Computed values

Compound & Space group & Functional & Remark & ΔH$_{mix}$ relative to LaYTl$_2$S$_4$ (P2/m) and LaYTl$_2$Te$_4$ (P2/m) [meV/atom] \\
\hline
LaYTl$_2$Te$_3$S & Pm, monoclinic & vdW-DF-cx & doubtful: it includes the strain energy of another functional's geometry & 26.01 \\